AM05 predicts that NaAgCdPbO4 (space group I-4) (remark: doubtful: it includes the strain energy of another functional's geometry) has an excess enthalpy over a mechanical mixture of I-42m Ag2CdPbO4 and I-42m Na2CdPbO4 of -2.750 meV atom⁻¹.